DFT results

According to r2SCAN+U, Cs2Mn3PuF12 [C2/m] has a nearest neighbours (Mn–F) of 2.01 Å, a nearest neighbours (Pu–F) of 2.26 Å and a nearest neighbours (Cs–F) of 3.12 Å.
At the r2SCAN meta-GGA level, the Ag-Zn-Ga compound Ag₃ZnGa [C2/m] shows an interband ε2 (3 eV) of 7.6 and an interband ε2 (5 eV) of 3.7.
At the r2SCAN+U level, Rb4Np3O10 [I4/mmm] shows a volume of 17 Å³ per atom.
According to r2SCAN meta-GGA, the Zr-Nb-Bi compound Zr₃NbBi [C2/m] has an elastic constant (C11) of 161 GPa, an elastic constant (C12) of 60.8 GPa, an elastic constant (C13) of 69.0 GPa, an elastic constant (C22) of 161 GPa, an elastic constant (C23) of 86.6 GPa and an elastic constant (C33) of 156 GPa.
At the r2SCAN meta-GGA level, the La-Cu-In compound LaCu₆In₆ [Immm] shows a reflectance (450 nm) of 58 %, a reflectance (550 nm) of 68 %, a reflectance (633 nm) of 67 % and a reflectance (650 nm) of 66 %.
According to r2SCAN+rVV10, cesium plutonium chloride (CsPu₂Cl₅) [Immm] has a site moments (Pu) of 5.38 μB.
At the r2SCAN meta-GGA level, the V-Mo-Al compound V₅Mo₄Al [P4/mmm] shows a colour CIELAB (L*) of 81, a colour CIELAB (a*) of -1, a colour CIELAB (b*) of 3 and a colour CIELAB (C*) of 3.
At the r2SCAN+U level, K₂Fe(PO₄)₂ [P3̄] shows a nearest neighbours (P–O) of 1.53 Å, a nearest neighbours (Fe–O) of 1.98 Å and a nearest neighbours (K–O) of 2.67 Å.
At the r2SCAN meta-GGA level, the La-Pt-In compound La₅Pt₆In₁₁ [Cmmm] shows a states at the Fermi level per eV per atom of its element (La 5d) of 0.32, a states at the Fermi level per eV per atom of its element (La 4f) of 0.057, a states at the Fermi level per eV per atom of its element (Pt 5d) of 0.14, a states at the Fermi level per eV per atom of its element (In 5s) of 0.032 and a states at the Fermi level per eV per atom of its element (In 5p) of 0.17.
According to r2SCAN+rVV10 shifted to the HSE06 gap, NaHoCl4 [P2/c] has a refractive index at long wavelengths of 1.70, an electronic permittivity of 2.90, a refractive index at 589 nm of 1.73, a birefringence at long wavelengths of 0.028, a birefringence at 589 nm of 0.030 and a Abbe number of 42.
According to r2SCAN meta-GGA, La2Ni4PdP3 [P-4m2] has a calculated band gap of 0.0 eV.
At the r2SCAN meta-GGA level, Mg6Pt2Au [Immm] shows an absorption of a small sphere in water (400 to 700 nm) of 18 μm²/μm³ and an absorption of a small sphere in water (700 to 1350 nm) of 3.9 μm²/μm³.
At the r2SCAN+rVV10 shifted to the HSE06 gap level, holmium bismuth iodide (HoBiI₆) [C2] (remark: 4f levels left out) shows an onset of direct absorption at 1 per μm of 3.68 eV, a calculated onset above band gap of 0.21 eV, an onset of direct absorption at 10 per μm of 3.75 eV, a direct absorption at 589 nm of 0.00 per μm and an efficiency of an ideal solar cell 0.5 μm thick by direct absorption of 0.6 %.
At the r2SCAN meta-GGA level, the Mg-Cu-Sn compound Mg₃Cu₈Sn [R3m] shows a shear modulus of 44.4 GPa, a Young's modulus of 117 GPa, a Poisson ratio of 0.32, a density of 6.85 g/cm³, a hydrostatic bulk modulus of 110 GPa and a universal anisotropy index of 0.39.
According to r2SCAN meta-GGA, scandium ruthenium zinc carbide (Sc₂RuZnC) [P4/mmm] has a volume of 16 Å³ per atom.
According to r2SCAN+rVV10, Cd₃AsBrCl₂ [Pm] has a formation energy of -0.8 eV per atom.